First-principles data

Formula; Space group; System; Functional; Remark; Result
adsorbate-free Re(0001) surface; -; ordered monolayer of the amine C8H19N (R-NH2 → RNH2*, R = octyl); BEEF-vdW on rev-vdW-DF2 geometries; "not checked against measurements; a small difference, which magnifies errors"; "incremental reaction energy per added molecule (3.81 → 4.36 nm⁻², negative if exothermic) -0.2 eV; incremental reaction energy per added molecule (4.36 → 5.08 nm⁻², negative if exothermic) -0.5 eV"
Si–O bond cleavage in Si(OH)F₂-OSiH₃ (a cluster model of SiO₂) by H₃PO₄ together with H₃O⁺ in aqueous solution; -; 1 M pre-complexed etchant, +3 explicit H2O, associative route; ωB97M-V/SMD//B3LYP-D4; this method missed its lab check; ΔE_elec of the product complex vs. separated reactants -26.2 kJ/mol
P vacancy (V_P) near the heterojunction of pseudomorphic In₀.₅Ga₀.₅P with GaAs(001); -; in the In₀.₅Ga₀.₅P, 3.5 Å away from interface 1, site bonded to 2 gallium and 2 indium atoms; HISS; "one site in one model; includes a wider rearrangement of the stack; not converged with the cell's size; the same calculation in HSE06 missed its lab check"; disproportionation energy U_eff for 2 D^q → D^(q+1) + D^(q−1), q = -2 -0.04 eV
reconstructed, unterminated β-Si₃N₄(0001) slab; -; one impact of a neutral 35 eV Ar atom, incident along the surface normal, impact point 0.1 Å from the centre of the widest gap among the topmost atoms, path 0.24 Å from N at 1.7 Å below the top and 1.54 Å from Si at 1.9 Å below the top, substrate at 0 K, snapshot at maximum force on the projectile; r2SCAN molecular dynamics; one trajectory, not a mean; "force F exerted on the projectile 28.5 eV/Å; d(projectile–nearest N) 1.62 Å; projectile position along the inward surface normal, with the highest host atom as zero 0.39 Å; kinetic energy of the projectile 17.76 eV"
rutile TiO2; P42/mnm; Hg on Ti's site, net spin 1 μB at charge +1 and 0 μB at charge 0; HSE06 + one-dimensional multiphonon theory; "one charge is never the lowest (negative U); depends on the cell's size; other routes probably dominate; such values missed their lab check badly, and real capture can be far faster"; "electron trapping cross-section at 300 K, direct multiphonon mechanism, trap charge +1 before capture 6.6e-21 cm²; electron trapping cross-section at 150 K, direct multiphonon mechanism, trap charge +1 before capture 1.3e-21 cm²; electron trapping cross-section at 450 K, direct multiphonon mechanism, trap charge +1 before capture 4.3e-20 cm²; nonradiative electron capture coefficient at 300 K, direct multiphonon emission, for a center initially in charge state +1 8.1e-14 cm³/s; apparent activation energy for thermally activated electron capture, from σ_n(T) near 300 K, capture at charge +1 0.10 eV"
adsorbed O atom on O-precovered Ir(211), precoverage 5.5 × 10¹⁴ cm⁻²; -; in-plane cell area 1.82 nm²; RPBE//rev-vdW-DF2; "the same calculation in rev-vdW-DF2 missed its lab check on clean surfaces; the search may have missed a lower arrangement of the layer"; formation energy w.r.t. H₂O(g) + H₂(g) 1.11 eV
a-In–Ga–Zn–O with cation ratio In:Ga:Zn = 1:2:1; -; 18 Zn atoms, melt-quench model no. 6, without defects; r2SCAN with semicore states; "such values missed their lab check; a learned potential made the glass"; "overall mean magnitude of the ⁶⁷Zn NMR quadrupolar coupling C_Q 22.5 MHz; mean absolute ⁶⁷Zn C_Q of the 13 ZnO4 sites 24.9 MHz; mean absolute ⁶⁷Zn C_Q of the 5 ZnO5 sites 16.2 MHz"
cubic Ag; #225; substitutional Ti solute on the Ag site at a coherent (111) twin boundary; r²SCAN; -; "Bader charge of Ti at the site nearest the fault plane 1.31 e; nearest-neighbor distance of Ti on the site nearest the fault plane 2.889 Å; net atomic charge of Ti from Bader analysis, far from the fault 1.31 e; d_NN(Ti) far from the fault 2.897 Å; V_rel (far from the fault) 0.3 Å^3"
cyclo[CH(SiI)CHCHCHCH] adsorbed on a Si/Ti-terminated C54-TiSi₂(131) slab (axes a < b < c); -; -; rev-vdW-DF2; -; "intramolecular Si–C bond length of the adsorbed species 1.94 Å; max. C-C bond length (adsorbate) 1.57 Å"
ZnInGaO4; R3m; As on Zn's site, ordered model, charge +3, no free-carrier scattering, 1e20 defects/cm³; PBEsol (partly with r2SCAN force constants) + T-matrix and Boltzmann transport; "the same calculation in r2SCAN missed its lab check on dopants that give free carriers; the real, disordered material conducts heat much less well"; "average defect scattering rate of 1.5 THz phonons from mass contrast alone 0.014 ns⁻¹; average defect scattering rate of 4 THz phonons from mass contrast alone 4.0 ns⁻¹"
O vacancy with added H near the Al₂O₃/Ge(001) interface; -; interface 1 (upper Ge(001) against Al₂O₃) + 0.4 Å into a-Al₂O₃; HISS; "one site in one model; one charge is only metastable; includes a wider rearrangement of the stack; its rebonding leaves an atom further out short of a bond; the same calculation in HSE06 missed its lab check"; (+1/0) charge transition level above the Ge VBM 1.51 eV
hexagonal ZrB₂; #191; vacancy-mediated Sc diffusion, on the Zr sublattice, in a pair with one Zr vacancy; RPBE on r2SCAN geometries; "the same calculation in r2SCAN missed its lab check; may not be converged with the cell's size"; Q at fixed vacancy concentration 5.90 eV
Pt(001)/P4mm-PbTiO₃(001)/Pt(001) junction in short circuit; -; 17 cation planes thick, ending in TiO2, fcc Pt strained to fit the film, abrupt single-domain model, with Al in place of all the outermost cations at its top interface, polarized toward the top interface, reached by spontaneous reversal from the opposite polarity; r2SCAN+rVV10; "the same calculation in HSE06 missed its lab check; carriers spilled into the film in r2SCAN+rVV10, so barriers and fields reflect a pinned band edge, not the interface"; "n-type Schottky barrier with polarisation pointing away from the interface 0.69 eV; electron Schottky barrier height with polarization pointing toward the interface -0.09 eV; hole SBH at the interface on the tail side of the polarization vector 1.31 eV; hole SBH at the interface on the head side of the polarization vector 2.09 eV"
pristine Si(100) in the p(2×2) buckled-dimer reconstruction after an uptake of 8.5 H atoms nm⁻²; -; recoil ejection of SiH2 from the surface, 1.18 nm² cell, 0 K, initial velocity along the outward normal given to the whole SiH₂ unit, which is anchored by 2 Si-Si bonds and whose Si sits 1.28 Å below the top atom; r2SCAN molecular dynamics; "this method missed its lab check on differences between elements' cohesive energies; the threshold for a recoil of one of its atoms alone could be quite different"; "minimum recoil kinetic energy needed to escape the surface 6.14 eV; ratio of threshold recoil energy to frozen-atom removal energy 1.21"
SiH₂CH₃ adsorbed on F-precovered (16.3 nm⁻²) Si-terminated NbSi₂(101̄2); -; in-plane cell area 1.53 nm²; rev-vdW-DF2; "the surface itself rearranges; the layer rearranges into a higher form than its reference, and a lower one may exist; the layer has a lower arrangement that the search missed; may include a further rebuilding of the surface"; "Bader net charge Q_ads 0.43 e; change in surface work function after adsorption -0.37 eV; highest harmonic wavenumber of the adsorbate 3083 cm^-1"
α-cristobalite SiO₂(101) at a single-silanol coverage of 4.9 groups/nm²; -; "etch step H(g) → H (on the site's own Si), with the surface's Si-C parted (the first reaction of H• near the Si-O back bond of (*CH2)2(*O)SiF; CH2 in place of two of the site's O neighbours), simulation cell of 1.63 nm²"; HSE06-D3(BJ)//r2SCAN+rVV10 with a CCSD(T) cluster correction; "this method missed its lab check on barriers; another bond may react more easily; semilocal DFT tends to lower or remove radicals' barriers"; "forward barrier from the adsorbed state 0.98 eV; transition-state energy relative to the separated reactants 0.91 eV; E_a,rev 0.76 eV"
clean MgO(100) slab; -; "O atom (bonded to C; O-C 1.14 Å; one of 2 alike) of intact adsorbed Mo(CO)6, surface coverage 0.71 nm⁻²"; r2SCAN+rVV10; a bond of the surface opens; Δz above the uppermost heavy atom of the adsorbate-free surface 4.3 Å
gas-phase protonolysis TS for ZrCl₄ + CH₃SH → Zr(CH₃S)Cl₃ + HCl; -; singlet reaction channel; ωB97X-D3(BJ); -; "abs(ν_imag) 161 cm^-1; sum of Hirshfeld atomic charges Σq over the fragment from reactant 1 -0.07 e"
monoclinic ZrO₂(1̄11) hydroxylated to 4.5 bridged OH groups/nm²; -; "Hf atom (in C6H17HfN2O; bonded to 2 N and O, and to 2 O of the surface) of the adsorbed product of the step O-Hf(NEtMe)3* + H2O → O-Hf(NEtMe)2(OH)* + HNEtMe (earlier: Hf(NEtMe)4 binds at O-H and loses NEtMe as HNEtMe), surface coverage 0.75 nm⁻²"; PBEsol ΔSCF on r2SCAN+rVV10 geometries; "its lab check passed, but had no case like this; its calibration, in a metal, may not carry over; the product may have lower forms; less sure for a transition metal in a compound"; Hf 4f7/2 core ionization energy (relative to the vacuum level of the surface with no adsorbate, calibrated using one experimental peak) 20.04 eV
x = 1.5 composition of a-SiOₓ modeled by Si₄₄O₆₆; -; reaction Si-Si + H2 → Si-H + H-Si of one molecule with one Si-Si bond, at one 2.41 Å bond picked as typical, with the attacked Si bonded to 4 Si, and the leaving Si to 2 O and 2 Si at angles of 102°, 110° and 118° to the bond; transition-state theory on r2SCAN+rVV10; "not checked against measurements; the glass is a bond-switching model; other bonds change too; no tunnelling or back reaction"; log10(A/s⁻¹) at 900 °C (ZPE term included in A) 9.3
the aqueous oxidation of the Si-Ge bond of SiF3-GeH3 (a cluster model of SiGe) by HO2⁻; -; 3 further explicit waters, etchant at 1 mol/L, an alternative to the lowest path found, multistep oxidation; LC-ωPBE-D3(BJ)/SMD//B3LYP-D4; "this method missed its lab check; rough, as a constrained structure stands in for a saddle; ωB97M-V's barriers for Ge and SiGe are far above those from measured etch rates"; Δ‡G at 25 °C (greatest increase from the reactants or any preceding local minimum) 84.8 kJ/mol
SiH2Cl2 adsorbed on Si-terminated IrSi(011) (axes b < a < c) precovered with 7.6 Si per nm²; -; 1.57 nm² cell; r2SCAN+rVV10//rev-vdW-DF2; "the same calculation in rev-vdW-DF2 missed its lab check on clean surfaces; an adsorbed state may be short-lived"; weakening of adsorption relative to the clean surface (positive if weaker) 0.06 eV
amorphous In-Ga-Zn oxide (In:Ga:Zn = 2:1:3); -; "O atom (neighbours Ga at 2.01 Å (which has 4 O), Ga at 2.01 Å (4 O), Zn at 2.06 Å (4 O), Zn at 2.14 Å (4 O); 2.21 Å from the defect) at an O vacancy (charge +2; the missing O was bonded to 1 In, 1 Ga and 2 Zn; nearest metals Zn at 2.1 Å, Zn at 2.2 Å, In at 2.4 Å, Ga at 2.5 Å and In at 3.0 Å), 1 eV broadening, energy scale calibrated to ZnO's measured peak"; LAK with a full core hole on r2SCAN geometries; "not checked against measurements; a learned potential made the glass"; O K-edge peak absorption cross section (single peak) 1.78 Mb
V_O defect in the interface region of a-HfO₂ on a-SiO₂, interface model 2; -; 1.2 Å into the amorphous SiO2 from interface 1, total charge 0, reaction: Si-Si + H2 → Si-H + H-Si; r2SCAN+rVV10; "one path at one site in one model; an end point may not be fully relaxed; may include a change elsewhere in the stack; not checked against measurements"; "E_IS relative to neutral site + H₂(g) -0.15 eV; apparent reaction barrier measured from the isolated neutral site and gaseous H₂ 2.27 eV"